First-principles data

At the optB86b-vdW level, Po3Se2S4 (#1) (remark: doubtful) shows a mean electron mass of 0.27 electron masses.
According to r2SCAN, Sr6Bi3I2Br (#12) has a mean electron mass of 0.22 electron masses.